At the B3LYP-D4/C-PCM level, the first transition state in the aqueous cleavage of the Ge-S bond of Ge(OH)3-SGeH3 (a cluster model of sulfur-passivated germanium) by HF (3 further explicit waters, etchant at 1 mol/L, associative path; at this point: Ge-F forms and H transfer) shows a r(Ge–S_leaving) of 2.223 Å, an imaginary-mode frequency νi (magnitude) of 136 cm⁻¹, a length of the forming Ge–F bond of 2.464 Å and a bond angle between the attacking and departing groups of 79 deg.